Computed values

Q: What does RPBE//r2SCAN+rVV10 give for the reaction O-H* + SiMe3(NMe2) + H2O → O-SiMe3* + HNMe2 + H2O (first ligand exchange) on OH-terminated α-cristobalite SiO2(101), 4.9 single SiOH/nm² (1.63 nm² simulation cell) (remark: r2SCAN+rVV10 missed its lab check on barriers; a lower path may exist)?
A: The activation barrier (from an intermediate) is 0.87 eV, the transition-state energy (relative to the separated reactants) is 0.63 eV, the reverse barrier (from the adsorbed products) is 1.22 eV and the overall barrier (largest rise from any state to a later one, desorption included) is 1.00 eV.

Task: estimate the HSE06-D3(BJ)//r2SCAN+rVV10 with a CCSD(T) cluster correction result for the etch step (*Si)SiF3 + HCl(g) → *SiH + SiClF3(g) (HCl breaking the last Si-Si back bond) on H-covered Si(111) with one adatom bound to each topmost Si (lateral cell size: 1.15 nm²) (remark: r2SCAN+rVV10 missed its lab check on barriers).
Answer: activation barrier (from the adsorbed state) 2.02 eV, transition-state energy (relative to the separated reactants) 1.83 eV, reverse barrier (from the adsorbed products) 2.69 eV and overall barrier (largest rise from any state to a later one, desorption included) 2.02 eV